Simulation summary

monoclinic Mg2TaN3 (space group C2/c)
functional: r²SCAN+SOC
valence-band spin splitting: 0.00 meV
spin-splitting coefficient α_VB: 0.00 eV Å
conduction-band spin splitting: 0.00 meV
conduction-band spin-splitting coefficient α: 0.00 eV Å

Ag2WS4 (space group I-42m)
functional: r²SCAN+SOC
valence-band spin splitting: 1 meV
spin-splitting coefficient α_VB: 0.08 eV Å
conduction-band spin splitting: 0.00 meV

monoclinic BaNb2N4 (space group Cc)
functional: r²SCAN+SOC
valence-band spin splitting: 0.00 meV
conduction-band spin splitting: 20 meV

hexagonal La3CuGeSe7 (space group P63)
functional: r²SCAN+SOC
valence-band spin splitting: 110 meV
spin-splitting coefficient α_VB: 0.55 eV Å
conduction-band spin splitting: 1 meV

orthorhombic Na2LiCaCl5 (space group Cmc21)
functional: r²SCAN+SOC
valence-band spin splitting: 0.00 meV
conduction-band spin splitting: 0.00 meV

orthorhombic BaBiO2I (space group Cmcm)
functional: r²SCAN+SOC
valence-band spin splitting: 0.00 meV
spin-splitting coefficient α_VB: 0.00 eV Å
conduction-band spin splitting: 0.00 meV
conduction-band spin-splitting coefficient α: 0.00 eV Å

Fr2SnO3 (space group Cmcm)
functional: r²SCAN+SOC
valence-band spin splitting: 0.00 meV
spin-splitting coefficient α_VB: 0.00 eV Å
conduction-band spin splitting: 0.00 meV
conduction-band spin-splitting coefficient α: 0.00 eV Å

rhombohedral AgIn2S3Cl (space group R-3m)
functional: r²SCAN+SOC
valence-band spin splitting: 0.00 meV
spin-splitting coefficient α_VB: 0.00 eV Å
conduction-band spin splitting: 0.00 meV
conduction-band spin-splitting coefficient α: 0.00 eV Å